amorphous Si3N4 with 4.3 NH2 and 4.3 NH per 100 Å² of surface, reaction N-H* + Ti(NMe2)4 → N-Ti(NMe2)3* + HNMe2 (Ti(NMe2)4 = tetrakis(dimethylamido)titanium) at a full inhibitor layer of acetic acid (bound by AcOH + NH2* → C2H3O2* + NH3; 4.3 per nm²), lateral cell area: 1.16 nm²; rev-vdW-DF2//r2SCAN+rVV10 (remark: not checked against measurements; its edge-sharing tetrahedra may be unusually reactive; one patch of a glass that a learned potential made; the slab has a lower form); ΔETS (vs. separated reactants) 0.81 eV; ΔE‡ (from the adsorbed state) 1.54 eV; transition-state destabilization by the inhibitor (positive if raised), inhibited minus uninhibited surface at their respective best sites 1.08 eV; reaction energy to the adsorbed products, relative to the separated reactants 0.87 eV; reaction energy including product desorption, relative to the separated reactants 0.60 eV
clean ruthenium (0001) surface, reaction HfCp(OMe)3 → C8H13HfO3* + H* (by C-H scission; HfCp(OMe)3 = (cyclopentadienyl)trimethoxohafnium) at a full inhibitor layer of (dimethylamino)trimethylsilane (bound by SiMe3(NMe2) → SiC5H14N* + ½ H2; 1.9 per nm²), lateral cell area: 1.57 nm²; r2SCAN+rVV10 (remark: not checked against measurements; the inhibitors move aside, over an unknown barrier); ΔETS (vs. separated reactants) 0.47 eV; ΔE‡ (from the adsorbed state) 0.87 eV; transition-state destabilization by the inhibitor (positive if raised), inhibited minus uninhibited surface at their respective best sites 2.95 eV; reaction energy to the adsorbed products, relative to the separated reactants -0.46 eV
H interstitial near the amorphous SiO2/amorphous InGaZnO4 interface, distance to interface 1 = 0.9 Å, in a-InGaZnO4, CN(O) = 1 at q = +1, CN(Ga) = 2 at q = -1; hybrid DFT (HSE06) (remark: one site in one model; one charge is only metastable; this method missed its lab check); thermodynamic transition level ε(+1/-1) relative to the valence band maximum of amorphous SiO2 4.15 eV; Ec − E(+1/-1), amorphous SiO2 3.32 eV
tetragonal P42/nmc Hf0.5Zr0.5O2 with Sc and Ta substituting 6.25% and 6.25% of the cations, respectively, fully relaxed, single Hf14Zr14Sc2Ta2O64 SQS; DFT (r2SCAN) (remark: the same calculation in r2SCAN+rVV10 missed its lab check); energy above the polar orthorhombic phase (Pca2_1) 55.4 meV per formula unit